Simulation summary

## Si(100)-(2×1), with one H on each dimer atom, (benzene)(1,3-cyclohexadiene)ruthenium adsorbed, 1.18 nm² cell
rev-vdW-DF2//r²SCAN+rVV10 results
remark: not checked against measurements
adsorption energy of the intact molecule, negative when bound: -0.55 eV